First-principles data

formula & space group & case & theory & remark & result \\
\hline
InP & - & Cl on the P site, neutral, Cl relaxed off the site, like an interstitial beside a vacancy & r²SCAN + T-matrix and Boltzmann transport & this method missed its lab check; rough, as an atom is too loosely held to be harmonic & lattice thermal conductivity at 300 K for a defect concentration of 1 × 10¹⁷ cm⁻³ 62.5 W/(m·K); lattice thermal conductivity (LTC) with 1 × 10^18 defects/cm^3 at T = 300 K 53.3 W/(m·K); κ_L at 300 K with 1 × 10¹⁹ defects/cm³ 32.7 W/(m·K); lattice thermal conductivity at 300 K for a defect concentration of 1 × 10²⁰ cm⁻³ 13.6 W/(m·K) \\
ZnInGaO4 & #160 & Au on the In site, ordered model, charge +2, no free-carrier scattering, 1e20 defects/cm³ & PBEsol (partly with r²SCAN force constants) + T-matrix and Boltzmann transport & the same calculation in r2SCAN missed its lab check on dopants that give free carriers; the defect's scattering is probably a little low; the change in the bonds probably reaches beyond the atoms calculated; the real, disordered material conducts heat much less well & lattice thermal conductivity along the c axis at 300 K 14.4 W/(m·K) \\
4H-SiC & P63mc & K on Si's site, 4H polytype, quasi-cubic (k) Si site, charge +1, 2 unpaired electrons, no free-carrier scattering, 1e20 defects/cm³, averaged over directions & HSE06 (partly with r²SCAN force constants) + T-matrix and Boltzmann transport & the same calculation in r2SCAN missed its lab check on dopants that give free carriers; the defect's scattering is probably a little low; leaves out scattering by the defect's spin or reorientation; from a small supercell, whose images affect the defect strongly & phonon thermal conductivity k_ph at 300 K for a Casimir length of 20 nm 24.4 W/(m·K); phonon thermal conductivity k_ph at 300 K for a Casimir length of 100 nm 50.0 W/(m·K); phonon thermal conductivity k_ph at 300 K for a Casimir length of 1000 nm 82.3 W/(m·K) \\
c-BAs & - & interstitial Fe atom, charge +1, 3 unpaired electrons, no free-carrier scattering & r²SCAN + T-matrix and Boltzmann transport & this method missed its lab check on dopants that give free carriers; leaves out scattering by the defect's spin or reorientation; rough, as its electronic state depends on the k-points & lattice thermal conductivity at 300 K for a defect concentration of 1 × 10¹⁷ cm⁻³ 1410 W/(m·K); lattice thermal conductivity (LTC) with 1 × 10^18 defects/cm^3 at T = 300 K 1140 W/(m·K); κ_L at 300 K with 1 × 10¹⁹ defects/cm³ 469 W/(m·K); lattice thermal conductivity at 300 K for a defect concentration of 1 × 10²⁰ cm⁻³ 138 W/(m·K); lattice thermal conductivity at 300 K for a defect concentration of 1 × 10²¹ cm⁻³ 56.9 W/(m·K) \\
alpha-Al2O3 & - & Se on the O site, charge +4, Se relaxed off the site, like an interstitial beside a vacancy, no free-carrier scattering, 1e20 defects/cm³ & HSE06 (partly with r²SCAN force constants) + T-matrix and Boltzmann transport & the same calculation in r2SCAN missed its lab check on dopants that give free carriers; the defect's scattering is probably a little low & κ_L (⊥ c, 300 K) 21.6 W/(m·K); lattice thermal conductivity along the c axis at 300 K 22.6 W/(m·K) \\
GaN & - & interstitial Cl atom, charge +1, no free-carrier scattering, 1e20 defects/cm³, averaged over directions & PBEsol (partly with r²SCAN force constants) + T-matrix and Boltzmann transport & the same calculation in r2SCAN missed its lab check on dopants that give free carriers; the defect's scattering is probably a little low & phonon thermal conductivity at 300 K including only the defect's force-constant perturbation and not its mass 73.4 W/(m·K) \\
diamond cubic Si & Fd-3m & K on Si's site, neutral, 1 unpaired electron, K relaxed off the site, 1e20 defects/cm³ & r²SCAN + T-matrix and Boltzmann transport & this method missed its lab check; leaves out scattering by the defect's spin or reorientation; rough, as an atom is too loosely held to be harmonic & phonon thermal conductivity k_ph at 300 K for a Casimir length of 20 nm 11.5 W/(m·K); phonon thermal conductivity k_ph at 300 K for a Casimir length of 100 nm 19.0 W/(m·K); phonon thermal conductivity k_ph at 300 K for a Casimir length of 1000 nm 25.7 W/(m·K) \\
ZnO & - & Cr on the Zn site, charge +2, 2 unpaired electrons, no free-carrier scattering, 1e20 defects/cm³, averaged over directions & r²SCAN + T-matrix and Boltzmann transport & this method missed its lab check on dopants that give free carriers; leaves out scattering by the defect's spin or reorientation & κ_lat at 300 K with the defects modeled as pure mass disorder 47.4 W/(m·K) \\